Simulation summary

Q: What does DFT (PBEsol) give for the IrO2(110)-supported Mo_6 cluster (bare support) (lowest form found, unreacted with the surface) (remark: the same calculation in r2SCAN+rVV10 missed its lab check; a larger cell may hold a lower, longer shape; rests on an intact structure that is metastable against reacting with the surface; the thin slab distorts)?
A: The energy per metal atom referenced to the bulk phase of the metal is 0.92 eV, the binding energy per atom relative to free atoms (positive = bound) is 6.20 eV, the E_frag (4 + 2 atoms, fragments adsorbed) is -0.42 eV and the E_frag (3 + 3 atoms, fragments adsorbed) is 0.03 eV.

Q: What does r2SCAN+rVV10 give for a 5-atom Al nanocluster on a bare rutile TiO2(110) support (lowest form found, unreacted with the surface) (remark: this method missed its lab check; an atom lies within the surface; the lowest form lies wholly beneath the top layer; depends on the slab's thickness)?
A: The energy per metal atom referenced to the bulk phase of the metal is -0.87 eV, the binding energy per atom relative to free atoms (positive = bound) is 4.61 eV and the E_frag (3 + 2 atoms, fragments adsorbed) is -1.28 eV.

Q: What does rev-vdW-DF2 give for Zn6 on S-deficient monolayer MoS2 (freestanding, one S vacancy per 16 top S sites) (lowest form found, unreacted with the surface) (remark: the same calculation in r2SCAN+rVV10 missed its lab check; a larger cell may hold a lower, longer shape)?
A: The energy per metal atom referenced to the bulk phase of the metal is 0.60 eV and the binding energy per atom relative to free atoms (positive = bound) is 0.51 eV.

Task: estimate the r2SCAN+rVV10 result for a 2-atom Au nanocluster on a single-layer 1T-SnS2 nanosheet (lowest form found, unreacted with the surface) (remark: this method missed its lab check).
Answer: energy per metal atom referenced to the bulk phase of the metal 1.82 eV and binding energy per atom relative to free atoms (positive = bound) 2.00 eV